CsRbThPbS4 in P2/m by r2SCAN -> min. optical phonon freq. at Γ (imag. as negative) 40.24 cm-1
β-Sn in I41/amd, +3% uniaxial strain along [110] by r2SCAN -> λep 0.804, electronic MFP λe (T = 300 K) 8.189 nm [experiment: unstrained Sn (I41/amd): electron–phonon coupling constant 0.72 (tunnelling)]